Compound; System; Functional; Remark; Initial-state contribution to the O 1s binding energy shift from the average over O atoms in the defect-free film [eV]; O 1s BE shift (initial state only, same atom, defective minus pristine) [eV]
InGaZnO4 (amorphous, quench rate = 270 K/ps); "O atom (bonded to 3 In and 1 Zn; 3.75 Å from the defect) at interstitial H (charge -1; as a hydroxyl; nearest metals Zn at 2.6 Å, Zn at 2.7 Å, Zn at 2.8 Å, In at 2.9 Å and In at 3.3 Å)"; r²SCAN; "not checked against measurements; a learned potential made the glass; metals trap two of the electrons, and in HSE06 such forms are almost never as stable as charge +1; includes a lasting rearrangement of the glass; without the cell's charged background, about 0.2 eV higher per unit of positive charge; with the core hole its sign may differ"; -0.19; -0.02